First-principles data

K$_3$Mg$_2$BiO$_6$ (#12)
functional: HISS+SOC
V/N: 13.4 A^3/atom

Nb10CoRh (C2/m), -1.5% biaxial strain in the (100) plane
functional: r2SCAN
lowest q = 0 optical phonon frequency ν$_{opt}$ (minus sign if imaginary): 49.01 cm^-1